Q: What does r²SCAN+D3(BJ) give for Se18S8I (P1) (two widely spaced dopants)?
A: The theoretical widest gap near the Fermi level is 0.615 eV and the theoretical gap between filled and empty levels is 0.000 eV.

Q: What does r²SCANh give for Si-site Li (site 3 of 5) in 15R-SiC (site fraction 1/35)?
A: The theoretical widest gap near the Fermi level is 1.326 eV, the theoretical gap between filled and empty levels is 1.109 eV, the net spin moment of the cell is 3 μB and the largest spin moment on one atom is 0.391 μB.
In experiments on undoped SiC (15R, R3m), the band gap is 3.02 eV (0 K).